According to optB88-vdW//r²SCAN+rVV10, the reaction HfCl4 → HfCl3* + Cl* at a full inhibitor layer of butanethiol (bound by BuSH → C4H9* + S* + ½ H2; 2.7 per nm²) on bare W(110) (1.48 nm² cell) (remark: not checked against measurements; the inhibitors move aside, over an unknown barrier; the top may be a constrained point on the way into the layer) has a transition-state energy referenced to the reactants at infinite separation of -0.62 eV and a ΔETS = ETS(with inhibitor) − ETS(without inhibitor), best site on each surface of 1.83 eV. According to rev-vdW-DF2//r²SCAN+rVV10, the reaction O-H* + HfCl4 → O-HfCl3* + HCl at a full inhibitor layer of (dimethylamino)trimethylsilane (bound by SiMe3(NMe2) + H* → SiC3H9* + C2H7N; 3.4 per nm²) on non-crystalline InGaZnO₄ with 6.9 surface OH groups per square nanometer (1.16 nm² supercell) (remark: not checked against measurements; from a constrained structure, not a true saddle; one patch of a glass that a learned potential made; the slab has a lower form; the true top may be higher) has a transition-state energy referenced to the reactants at infinite separation of 1.43 eV, an activation barrier relative to the adsorbed state of 1.75 eV and a ΔETS = ETS(with inhibitor) − ETS(without inhibitor), best site on each surface of 2.87 eV. According to optB88-vdW//r²SCAN+rVV10, the reaction N-H* + MoCl5 → N-MoCl4* + HCl at a full inhibitor layer of CF3C2H4SH (bound by CF3C2H4SH + NH2* → C3H4SF3* + NH3; 3.4 per nm²) on amorphous Si₃N₄, surface groups: 4.3 NH₂/nm² + 4.3 NH/nm² (1.16 nm² supercell) (remark: not checked against measurements; from a constrained structure, not a true saddle; its edge-sharing tetrahedra may be unusually reactive; one patch of a glass that a learned potential made; the slab has a lower form) has a transition-state energy referenced to the reactants at infinite separation of 0.53 eV, an activation barrier relative to the adsorbed state of 1.32 eV and a ΔETS = ETS(with inhibitor) − ETS(without inhibitor), best site on each surface of 1.55 eV. According to PBE0-D3(BJ) on r²SCAN+rVV10 geometries, the reaction Si-H + HF → Si-F + H2 of one molecule with one Si-H bond in hydrogenated amorphous silicon, with 10% H (modelled as H12Si108) (mean over 3 typical bonds) (remark: barely checked against measurements; a learned potential made the glass; some cells of the glass have a lower form; probably about 0.2 eV too low, to judge by coupled cluster on molecules) has an ETS (vs. free gas + empty glass) of 1.43 eV.